{"formula": "(Be, Si)-codoped AlN in the rocksalt structure (25% and 25% of cation sites, respectively)", "case": "σ = 0, single SQS configuration, Al24Be12Si12N48", "xc": "r2SCAN+rVV10", "effective coordination number of Al": 5.9, "mean bond length of Al [Å]": 1.993, "effective coordination number of Si": 5.7, "mean bond length of Si [Å]": 1.895, "effective coordination number of Be": 3.3, "mean bond length of Be [Å]": 1.768}
{"formula": "non-polar orthorhombic (Pbcn) Hf0.75Zr0.25O2 with Al on 6.25% of the cation sites and compensating vacancies on 1.56% of the O sites", "case": "stress-free, one quasi-random Hf23Zr7Al2O63 cell", "xc": "r2SCAN+rVV10", "effective coordination number of Al": 5.4, "mean bond length of Al [Å]": 1.903, "effective coordination number of Hf": 5.8, "mean bond length of Hf [Å]": 2.078, "effective coordination number of Zr": 5.6, "mean bond length of Zr [Å]": 2.087}
{"formula": "rock salt AlN with Ga on 4.17% of the cation sites and Lu on 4.17% of the cation sites", "case": "stress-free, one quasi-random Al44Ga2Lu2N48 cell", "xc": "r2SCAN+rVV10", "effective coordination number of Al": 5.9, "mean bond length of Al [Å]": 2.030, "effective coordination number of Lu": 6.0, "mean bond length of Lu [Å]": 2.180, "effective coordination number of Ga": 6.0, "mean bond length of Ga [Å]": 2.077}
{"formula": "layered hexagonal (held flat) AlN with Li on 12.5% of the cation sites and Ta on 12.5% of the cation sites", "case": "stress-free, one quasi-random Al36Li6Ta6N48 cell", "xc": "r2SCAN+rVV10", "effective coordination number of Al": 4.3, "mean bond length of Al [Å]": 1.935, "effective coordination number of Ta": 4.5, "mean bond length of Ta [Å]": 1.986, "effective coordination number of Li": 4.7, "mean bond length of Li [Å]": 2.090}
{"formula": "layered hexagonal AlN co-doped with 16.7 cat% Ca and 16.7 cat% Si, held flat", "case": "epitaxially strained to the (0001) plane of the wurtzite phase at 0% biaxial strain, single Al32Ca8Si8N48 SQS", "xc": "r2SCAN+rVV10", "effective coordination number of Al": 3.5, "mean bond length of Al [Å]": 1.839, "effective coordination number of Ca": 4.4, "mean bond length of Ca [Å]": 2.188, "effective coordination number of Si": 3.5, "mean bond length of Si [Å]": 1.720}
{"formula": "zb AlN with 4.17% anion substitution by P", "case": "Al48P2N46 supercell, zero stress", "xc": "r2SCAN+rVV10", "effective coordination number of Al": 3.9, "mean bond length of Al [Å]": 1.903, "effective coordination number of N": 4.0, "mean bond length of N [Å]": 1.899, "effective coordination number of P": 4.0, "mean bond length of P [Å]": 2.197}
{"formula": "Al,Ta co-doped antipolar orthorhombic Pbca HfO2 with 6.25% Al and 6.25% Ta on the cation sites", "case": "in-plane lattice fixed to the polar phase's (001) plane at -2% biaxial strain, most stable orientation of this phase, one Hf28Al2Ta2O64 special quasirandom structure", "xc": "r2SCAN+rVV10", "effective coordination number of Al": 5.1, "mean bond length of Al [Å]": 1.954, "effective coordination number of Hf": 6.8, "mean bond length of Hf [Å]": 2.132, "effective coordination number of Ta": 6.7, "mean bond length of Ta [Å]": 2.045}